First-principles data

When monoclinic PuP2IO8 [#12] is calculated with r2SCAN meta-GGA, the ΔE_f is -2.2 eV/atom. When tetragonal RaSrPdO2F2 [#107] is calculated with r2SCAN meta-GGA, the ΔE_f is -2.7 eV/atom. When KAgMgCl6 [C2] is calculated with r2SCAN+rVV10, the ΔE_f is -1.4 eV/atom. When trigonal RbPuVCl6 [#163] is calculated with r2SCAN+U+rVV10, the ΔE_f is -2.1 eV/atom. When hexagonal YCuGa [#187] is calculated with r2SCAN meta-GGA, the ΔE_f is -0.6 eV/atom. When Fr2GeSe3 [C2/m] is calculated with r2SCAN+rVV10, the ΔE_f is -1.0 eV/atom. When orthorhombic Ce5Ir4 [#62] is calculated with r2SCAN meta-GGA, the ΔE_f is -0.8 eV/atom. When monoclinic Ag3OsBr6Cl2 [#12] is calculated with r2SCAN+rVV10, the ΔE_f is -0.4 eV/atom.